Simulation summary

According to HSE06, Si at the Ga position adjacent to a Ga vacancy defect in GaP (gallium phosphide) (q = -1, S = 1/2, approximately C1 symmetry) has a total spin-up minus spin-down population of the Ga atoms of 0.08 electrons, a total spin-up minus spin-down population of the P atoms of 0.92 electrons and a total spin-up minus spin-down population of the Si atoms of 0.00 electrons.
At the DD-PBE0 on HSE06 geometries level, Sn on Ga's site next to Zn on Ga's site in beta-Ga2O3 [C2/m] (charge +1, spin 1/2, on the Ga site with 4 O at a mean 1.84 Å and the Ga site with 6 O at a mean 2.00 Å, about Cs symmetry) shows a total spin-up minus spin-down population of the Ga atoms of -0.02 electrons, a total spin-up minus spin-down population of the O atoms of 1.00 electrons, a total spin-up minus spin-down population of the Sn atoms of 0.00 electrons and a total spin-up minus spin-down population of the Zn atoms of 0.01 electrons.
At the PBEsol on HSE06 geometries level, Sn at the Ga position adjacent to a Ga vacancy defect in GaN (gallium nitride) (charge state 0, S = 1, approximately Cs symmetry) shows a total spin-up minus spin-down population of the Ga atoms of 0.01 electrons, a total spin-up minus spin-down population of the N atoms of 1.99 electrons and a total spin-up minus spin-down population of the Sn atoms of 0.00 electrons.
According to r2SCAN on HSE06 geometries, Ga at the Si position adjacent to Zr at the Si position in α-quartz silica [P3$_2$21] (q = 0, S = 1/2, approximately C1 symmetry) (remark: HSE06, which gave the structure, may spread the hole too far) has a total spin-up minus spin-down population of the Ga atoms of -0.01 electrons, a total spin-up minus spin-down population of the O atoms of 1.02 electrons, a total spin-up minus spin-down population of the Si atoms of 0.00 electrons and a total spin-up minus spin-down population of the Zr atoms of -0.01 electrons.